Computed values

Q: What does HSE06 at r2SCAN's lattice give for Y substituting for Al adjacent to Si substituting for Al (Y_Al–Si_Al) in aluminum nitride (C1-symmetric defect with net charge -1)?
A: The mean distance from Si to 3 N neighbours (for the defect's Si) is 1.822 Å.